Computed values

At the RPBE against the same mixture relaxed again level, cubic PtSbS [P2_13, No. 198] (compare: mixture) shows an energy in RPBE above the mixture of its competing phases of 54 meV per atom.